[r2SCAN] orthorhombic Ba3Pd4As4 in Pmmm: interband imaginary permittivity ε″ at 3 eV = 8.6, interband imaginary permittivity ε″ at 5 eV = 6.7
[r2SCAN] EuMg(CO3)2 in R-3: number of electrons in occupied 5d states per Eu atom = 0.7, centroid of the occupied Eu 5d PDOS (E_VBM = 0) = -7.49 eV, number of electrons in occupied 4f states per Eu atom = 7.0, centroid of the occupied Eu 4f PDOS (E_VBM = 0) = -0.06 eV, number of electrons in occupied 2p states per C atom = 1.4, centroid of the occupied C 2p PDOS (E_VBM = 0) = -10.28 eV
[r2SCAN+rVV10] orthorhombic CaLa2Bi3 in Immm: interband imaginary permittivity ε″ at 0.5 eV = 25, interband imaginary permittivity ε″ at 0.75 eV = 19, interband imaginary permittivity ε″ at 1 eV = 12, interband imaginary permittivity ε″ at 1.25 eV = 9.9, interband imaginary permittivity ε″ at 1.5 eV = 8.3, interband imaginary permittivity ε″ at 2 eV = 7.3
[r2SCAN shifted to the HSE06 gap] monoclinic Na2Er2HfS6 in C2/m: static refractive index n(0) = 2.29, clamped-ion dielectric permittivity ε(∞) = 5.26, refractive index at 589 nm = 2.43, long-wavelength birefringence = 0.183, birefringence at 589 nm = 0.236, Abbe coefficient = 12